r2SCAN predicts that Cd2Pb2P3Sb (C2) (on the lattice of Cd2Sn2P3Sb) has a mean distance to the nearest neighbour of 2.572 Å and a mean distance from the Pb site to its 4 nearest neighbours of 2.657 Å.
r2SCAN gives TaLa<sub>3</sub>O<sub>7</sub> (Cmcm) (in the Y<sub>3</sub>TaO<sub>7</sub> lattice) a mean distance to the nearest neighbour of 2.093 Å and a mean distance from the La site to its first shell of neighbours of 2.376 Å.
r2SCAN gives SiO<sub>2</sub> (C222<sub>1</sub>) (+2.4% [100]/[010] shear strain) a mean distance to the nearest neighbour of 1.607 Å, a shortest distance from O to its first shell of neighbours of 1.602 Å and a longest distance from O to its first shell of neighbours of 1.615 Å.
r2SCAN predicts that BaAuGe3 (I4mm) (on the lattice of BaIrGe3) has a mean distance to the nearest neighbour of 2.743 Å and a mean distance from the Au site to its 5 nearest neighbours of 2.582 Å.
r2SCAN gives RbCsTe (P4/nmm) (+3% (001) biaxial strain, out-of-plane dimension fixed) a mean distance to the nearest neighbour of 3.846 Å, a shortest distance from Rb to its first shell of neighbours of 3.801 Å and a longest distance from Rb to its first shell of neighbours of 3.801 Å.
HSE06+D3 predicts that YAlSe3 (R3m) (on the lattice of BiAlSe3) has a mean distance to the nearest neighbour of 2.636 Å and a mean distance from the Y site to its 6 nearest neighbours of 2.832 Å.
r2SCAN gives Pd<sub>2</sub>Ta (Immm) (under uniaxial strain of -2.25% in the [001] direction, other dimensions fixed) a mean distance to the nearest neighbour of 2.746 Å, a shortest distance from Ta to its first shell of neighbours of 2.756 Å and a longest distance from Ta to its first shell of neighbours of 2.876 Å.
r²SCAN+D3(BJ) predicts that Sn<sub>2</sub>SiS<sub>3</sub>Se<sub>3</sub> (P3m1) (in the Sn<sub>2</sub>GeS<sub>3</sub>Se<sub>3</sub> lattice) has a mean distance to the nearest neighbour of 2.562 Å and a mean distance from the Si site to its 6 nearest neighbours of 2.483 Å.
HSE06 gives ordered Ga<sub>0.5</sub>Al<sub>0.5</sub>As<sub>0.75</sub>Sb<sub>0.25</sub> (Cmm2) (under uniaxial strain of +3% in the [010] direction, other dimensions fixed) a mean distance to the nearest neighbour of 2.511 Å, a shortest distance from Sb to its first shell of neighbours of 2.607 Å and a longest distance from Sb to its first shell of neighbours of 2.640 Å.
r2SCAN predicts that KFrF<sub>2</sub> (R-3m) (-3.6% (0001) biaxial strain, out-of-plane dimension fixed) has a mean distance to the nearest neighbour of 2.738 Å, a shortest distance from Fr to its first shell of neighbours of 2.969 Å and a longest distance from Fr to its first shell of neighbours of 2.969 Å.
r2SCAN predicts that enargite-type Cu<sub>3</sub>PS<sub>4</sub> (-1.5% (010) biaxial strain, out-of-plane dimension fixed) has a mean distance to the nearest neighbour of 2.137 Å, a shortest distance from S to its first shell of neighbours of 2.066 Å and a longest distance from S to its first shell of neighbours of 2.289 Å.
HSE06+D3 gives ZrTeS<sub>4</sub> (P2/m) (+1.8% [100]/[010] shear strain) a mean distance to the nearest neighbour of 2.575 Å, a shortest distance from Zr to its first shell of neighbours of 2.566 Å and a longest distance from Zr to its first shell of neighbours of 2.572 Å.